With MS2, we obtain for tetragonal Au5Y [#123] an enthalpy of formation of -0.39 eV atom⁻¹.
With DFT-PBEsol, we obtain for hexagonal InPt3 [#194] an enthalpy of formation of -0.32 eV atom⁻¹.
Calculations on tetragonal GaTiLu [#129] with DFT (LDA) yield an enthalpy of formation of -0.43 eV atom⁻¹.
Calculations on Mg2In2I3BrCl2 [Fmmm] with DFT-r2SCAN yield an enthalpy of formation of -1.28 eV atom⁻¹.
Calculations on hexagonal MoSi2C3 [#186] with DFT (LDA) yield an enthalpy of formation of 0.11 eV atom⁻¹.
With DFT-r2SCAN, we obtain for monoclinic InSb3P2As2 [#8] (remark: doubtful: it relaxed to a cell whose proportions differ from the given one's by over 8%) an enthalpy of formation of 0.07 eV atom⁻¹.
With BLYP, we obtain for rhombohedral AuBa2O2Br [#166] an enthalpy of formation of -2.20 eV atom⁻¹.
With vdW-DF3-opt1, we obtain for hexagonal PdZrSi [#187] an enthalpy of formation of -0.89 eV atom⁻¹.
Calculations on monoclinic scandium orthoniobate [#15] with DFT-HSE06 (remark: doubtful: it includes the strain energy of another functional's geometry) yield an enthalpy of formation of -3.19 eV atom⁻¹.
Calculations on monoclinic Ta2Ca3O8 [#12] with DFT-r2SCAN yield an enthalpy of formation of -3.20 eV atom⁻¹.
With r2SCAN+rVV10, we obtain for W2Cu [P-3m1] an enthalpy of formation of 0.34 eV atom⁻¹.
With r2SCAN+rVV10, we obtain for TaMn3S8 [R-3m] an enthalpy of formation of -0.96 eV atom⁻¹.
Calculations on cubic InZnAuY [#216] with DFT (LDA) yield an enthalpy of formation of -0.61 eV atom⁻¹.
Calculations on monoclinic YHgOSe [#5] with MACE-MPA-0 (machine-learned potential) (remark: doubtful) yield an enthalpy of formation of -1.97 eV atom⁻¹.
Calculations on Ge3Se2Te [P21/m] with DFT-PBEsol (remark: doubtful: the cell's symmetry or starting geometry may have kept it from a lower structure) yield an enthalpy of formation of -0.18 eV atom⁻¹.
With DFT-HSE06, we obtain for monoclinic BaSiTe3 [#12] an enthalpy of formation of -0.86 eV atom⁻¹.